DFT results

According to LDA, NbPtSSe3 [P3m1] has a DOS within ~0.2 eV of EF of 0.513 states/eV per atom. According to r²SCAN, ScPtPdCu [Pmmm] has a DOS within ~0.2 eV of EF of 0.174 states/eV per atom and a mean Fermi speed of 5.015 10⁵ m/s.